First-principles data

Task: estimate the HSE12s result for the (10-10) surface of Ru3CuAl2 in P-3m1 (3.6 Å film) (remark: doubtful: it includes the strain energy of another functional's geometry).
Answer: surface energy γ 2.49 J/m^2

Task: estimate the optB88-vdW result for the (110) surface of Hf3MoRu2 in P4/mmm (6.8 Å film) (remark: doubtful: it includes the strain energy of another functional's geometry).
Answer: surface energy γ 2.55 J/m^2

Q: What does HSE06 give for NiAs-type barium monoxide(10-10) in P6₃/mmc, #194 (slab thickness = 6.5 Å)?
A: The surface energy γ is 0.57 J/m^2.

Task: estimate the r2SCAN result for tetragonal Ta₅Mo₂(101) in I4/mmm, #139 (slab thickness = 9.6 Å).
Answer: surface energy γ 3.04 J/m^2